Computed values

Crystal	Symmetry	Case	Method	Unit-cell parameter c [Å]	Density [g/cm^3]	Mean nearest-neighbour (NN) spacing [Å]	d_min(Ag–first shell) [Å]	Longest Ag bond length in the first coordination shell [Å]	out-of-plane strain ε⊥ for the (100) orientation [%]	observed
AgCuS (silver copper sulfide)	P4/nmm, No. 129	+3.6% (100) biaxial strain	DFT-PBEsol	6.221	7.206	2.460	2.610	2.975	-4.699	unstrained AgCuS (stromeyerite, Cmcm): density 6.194 g/cm³ (X-ray density)